Computed values

formula & space group & functional & result \\
\hline
Sr$_{2}$Pt$_{4}$AuSb$_{3}$ & P$\bar{4}$m2, No. 115 & r2SCAN & electronic density of states at the Fermi level N(E$_{F}$) 0.38 per eV per atom \\
CaAg$_{2}$Se$_{2}$ & P$\bar{3}$m1, No. 164 & r2SCAN + SOC & valence-band spin-splitting energy 0.00 meV; spin-splitting parameter α of the valence band 0.00 eV Å; SOC-induced conduction-band spin splitting 0.00 meV; k-linear conduction-band spin-splitting coefficient 0.00 eV Å \\
KPbCuCl$_{6}$ & C2, No. 5 & r2SCAN+rVV10 & ΔE to next VB (same spin) 0.46 eV \\
Fe3Rh2Ir4 & C2/m & r2SCAN & total DOS at the Fermi energy calculated with SOC 0.73 per eV per atom; cohesive energy including spin-orbit coupling 5.64 eV/atom \\